Computed values

crystal, system, functional, remark, result
amorphous InGaZnO4, "In atom (bonded to 6 O; to 5 O without the defect; 2.65 Å from the defect) at an O vacancy holding two H (charge +2; as one H on metal and a hydroxyl; the missing O was bonded to 2 Ga and 1 Zn; nearest metals Ga at 1.8 Å, Ga at 1.9 Å, Zn at 2.5 Å, Zn at 3.9 Å and Ga at 3.9 Å)", DFT (r2SCAN), "such values missed their lab check, which had only other elements; a learned potential made the glass", ¹¹⁵In C_Q 344 MHz; quadrupolar asymmetry parameter ηQ 0.83
amorphous In-Ga-Zn oxide (In:Ga:Zn = 4:1:1), "In atom (bonded to 6 O at 2.06 to 2.43 Å) (the lower in coupling of 2 such), defect-free, quenched sample 3", r²SCAN with semicore states, "such values missed their lab check, which had only other elements; a learned potential made the glass", ¹¹⁵In C_Q -252 MHz
amorphous In-Ga-Zn oxide (In:Ga:Zn = 2:2:1), "In atom (bonded to 5 O at 2.04 to 2.33 Å), defect-free, quenched sample 6", DFT (r2SCAN), "such values missed their lab check, which had only other elements; a learned potential made the glass", ¹¹⁵In C_Q -232 MHz; quadrupolar asymmetry parameter ηQ 0.44
amorphous In-Ga oxide (In:Ga = 3:1), "In atom (bonded to 6 O; 3.60 Å from the defect) at an O vacancy holding two H (charge 0; as two H on metals; the missing O was bonded to 3 In; nearest metals In at 1.9 Å, In at 2.1 Å, In at 2.1 Å, In at 3.7 Å and In at 3.7 Å)", HSE06 on r²SCAN geometries, "such values missed their lab check, which had only other elements; a learned potential made the glass", ¹¹⁵In C_Q 166 MHz
amorphous In-Zn oxide (In:Zn = 5:1), "In atom (neighbours O at 2.05, 2.06, 2.13 and 2.14 Å; H at 1.92 Å; nearest metal Zn at 3.06 Å; 1.92 Å from the defect) at an O vacancy holding two H (charge +2; as one H on metal and a hydroxyl; the missing O was bonded to 3 In; nearest metals In at 2.1 Å, In at 2.1 Å, In at 2.3 Å, In at 3.4 Å and In at 3.6 Å)", DFT (r2SCAN), "such values missed their lab check, which had only other elements; a learned potential made the glass; includes a lasting rearrangement of the glass", ¹¹⁵In C_Q 116 MHz; quadrupolar asymmetry parameter ηQ 0.77
amorphous oxide of In and Zn in the atomic ratio 1:3, "In atom (bonded to 6 O at 2.07 to 2.25 Å), melt-quench model no. 1, without defects", DFT (r2SCAN), "such values missed their lab check, which had only other elements; a learned potential made the glass", ¹¹⁵In C_Q -212 MHz; quadrupolar asymmetry parameter ηQ 0.82
amorphous In2O3, "In atom (bonded to 5 O; 3.38 Å from the defect) at interstitial H (charge +1; as a hydroxyl; nearest metals In at 2.6 Å, In at 2.7 Å, In at 2.8 Å, In at 2.9 Å and In at 3.1 Å)", LAK on r²SCAN geometries, "such values missed their lab check, which had only other elements; a learned potential made the glass", ¹¹⁵In C_Q 129 MHz
a-In–Ga–Zn–O with cation ratio In:Ga:Zn = 3:1:1, "In atom (bonded to 6 O; 3.84 Å from the defect) at interstitial H (charge -1; as H on metal; nearest metals Zn at 1.6 Å, Zn at 1.7 Å, In at 2.6 Å, In at 2.7 Å and In at 3.5 Å)", LAK on r²SCAN geometries, "such values missed their lab check, which had only other elements; a learned potential made the glass; usually not the lowest form at this charge; includes a lasting rearrangement of the glass", ¹¹⁵In C_Q 170 MHz
a-In–Ga–Zn–O with cation ratio In:Ga:Zn = 3:1:2, "In atom (bonded to 5 O at 2.07 to 2.26 Å), melt-quench model no. 4, without defects", DFT (r2SCAN), "such values missed their lab check, which had only other elements; a learned potential made the glass", ¹¹⁵In C_Q 331 MHz; quadrupolar asymmetry parameter ηQ 0.33
a-In–Ga–Zn–O with cation ratio In:Ga:Zn = 2:3:1, "In atom (bonded to 5 O; 2.84 Å from the defect) at an O vacancy (charge +2; the missing O was bonded to 1 In, 1 Ga and 1 Zn; nearest metals In at 2.8 Å, Zn at 2.9 Å, Ga at 3.1 Å, In at 3.3 Å and Ga at 3.5 Å)", DFT (r2SCAN), "such values missed their lab check, which had only other elements; a learned potential made the glass; includes a lasting rearrangement of the glass", ¹¹⁵In C_Q 464 MHz; quadrupolar asymmetry parameter ηQ 0.58
a-In–Ga–Zn–O with cation ratio In:Ga:Zn = 4:2:3, "In atom (bonded to 5 O; 3.90 Å from the defect) at an O vacancy holding one H (charge +1; as H on metal; the missing O was bonded to 1 In, 1 Ga and 2 Zn; nearest metals Ga at 1.7 Å, Zn at 2.1 Å, In at 2.5 Å, Zn at 2.8 Å and Zn at 3.5 Å)", LAK on r²SCAN geometries, "such values missed their lab check, which had only other elements; a learned potential made the glass", ¹¹⁵In C_Q 232 MHz
amorphous oxide of In and Ga in the atomic ratio 1:1, "In atom (bonded to 4 O; to 5 O without the defect; 2.15 Å from the defect) at an O vacancy holding one H (charge +1; as H on metal; the missing O was bonded to 2 In and 2 Ga; nearest metals In at 2.2 Å, Ga at 2.4 Å, Ga at 2.4 Å, In at 2.8 Å and Ga at 3.4 Å)", DFT (r2SCAN), "such values missed their lab check, which had only other elements; a learned potential made the glass", ¹¹⁵In C_Q -137 MHz; quadrupolar asymmetry parameter ηQ 0.17
amorphous oxide of In and Zn in the atomic ratio 1:1, "In atom (bonded to 6 O; 2.76 Å from the defect) at interstitial H (charge -1; as H on metal; nearest metals Zn at 1.6 Å, In at 1.9 Å, Zn at 2.4 Å, Zn at 2.7 Å and In at 2.8 Å)", HSE06 on r²SCAN geometries, "such values missed their lab check, which had only other elements; a learned potential made the glass; usually not the lowest form at this charge", ¹¹⁵In C_Q -218 MHz
a-In–Ga–Zn–O with cation ratio In:Ga:Zn = 10:1:1, "In atom (with a share of the trapped electrons; neighbours O at 2.14, 2.16, 2.21 and 2.36 Å; nearest metal In at 2.69 Å; 2.25 Å from the defect) at an O vacancy holding one H (charge -1; as H on metal; the missing O was bonded to 3 In; nearest metals In at 2.1 Å, In at 2.2 Å, In at 2.3 Å, In at 2.6 Å and In at 3.6 Å)", LAK on r²SCAN geometries, "such values missed their lab check, which had only other elements; a learned potential made the glass; it may ionize in a larger cell; metals trap two of the electrons, and in HSE06 such forms are almost never as stable as charge +1; the sign means little, as η is near 1", ¹¹⁵In C_Q -267 MHz; quadrupolar asymmetry parameter ηQ 0.88
a-In–Ga–Zn–O with cation ratio In:Ga:Zn = 2:1:1, "In atom (neighbours O at 2.03, 2.06, 2.23, 2.29, 2.31 and 2.35 Å; nearest metal Zn at 2.99 Å; 2.68 Å from the defect) at interstitial H (charge +1; as a hydroxyl; nearest metals In at 2.7 Å, In at 2.7 Å, In at 2.8 Å, In at 3.2 Å and Ga at 3.4 Å)", HSE06 on r²SCAN geometries, "such values missed their lab check, which had only other elements; a learned potential made the glass", ¹¹⁵In C_Q -282 MHz; quadrupolar asymmetry parameter ηQ 0.85